First-principles data

Ir2Se3 (space group R-3c); r2SCAN + spin-orbit coupling (remark: The undoped crystal's own electrons and holes change the coefficient by 10 μV/K or more up to 10¹⁸ per cm³ at 600 K and up to 10¹⁹ at 900 K, and the second set's often at heavier doping and lower temperature too. Those values hang on the gap, and on giving electrons and holes the same relaxation time. r2SCAN usually makes a gap too narrow. HSE06 gives these bands a gap of 1.07 eV); undoped Seebeck coefficient (a, 300 K): 245 μV/K; undoped Seebeck coefficient (a, 600 K): 70 μV/K; undoped Seebeck coefficient (a, 900 K): 25 μV/K; undoped Seebeck coefficient (c, 300 K): 413 μV/K; undoped Seebeck coefficient (c, 600 K): 126 μV/K; undoped Seebeck coefficient (c, 900 K): 58 μV/K